DFT results

- RhAl in Pm-3m, gallium diffusing by the vacancy mechanism, substituting for Rh, as a complex with a vacant Rh site: PBEsol on r2SCAN geometries (remark: not checked against measurements) solute–vacancy binding energy (positive = attractive) 0.19 eV